Calculated properties

formula; space group; theory; result
AlFeLa2O6; P4/mmm, #123; PET-OMat-S (machine-learned potential); mean atomic volume 11 A^3/atom
GaY3N4; Pm-3m, #221; DFT-LDA; calculated band gap 0.0 eV